Computed values

PBE0-D3(BJ)/SMD//B3LYP-D4 gives aqueous Hf-O scission with F⁻ as the etching species (Hf(OH)F2-OHf(OH)3 cluster for HfO2) (3 added explicit waters, c(etchant) = 1 mol/L, via initial addition of the new group to the metal) (remark: this method missed its lab check; includes the metal's uptake of water; the metal may hold too few waters; forms with a further bridge, which can be much lower, were left out) a Gibbs energy of the reactant complex relative to the separated reactants (25 °C) of -65.1 kJ/mol, a Gibbs energy of the first transition state relative to the separated reactants (Hf-F forms, 25 °C) of -51.7 kJ/mol, a Gibbs energy of the intermediate relative to the separated reactants (with the bond whole and a new group other than water on the metal, 25 °C) of -130.7 kJ/mol, a Gibbs energy of the second transition state relative to the separated reactants (Hf-O breaks, 25 °C) of -63.7 kJ/mol and a Gibbs energy of the product complex relative to the separated reactants (25 °C) of -88.8 kJ/mol. LC-ωPBE-D3(BJ)/SMD//B3LYP-D4 predicts that the oxidative reaction between the ClO⁻ ion and the Ge–H bond of GeH2(SiH3)–H (model cluster for SiGe) in aqueous medium (one-step oxidation pathway at c_etchant = 1 M, model with 3 additional explicit H₂O) (remark: this method missed its lab check) has a Gibbs energy of the reactant complex relative to the separated reactants (25 °C) of 31.4 kJ/mol, a Gibbs energy of the transition state relative to the separated reactants (Ge-O forms, H-O forms, Ge-H breaks and O-Cl breaks, 25 °C) of 158.3 kJ/mol and a Gibbs energy of the product complex relative to the separated reactants (25 °C) of -308.4 kJ/mol.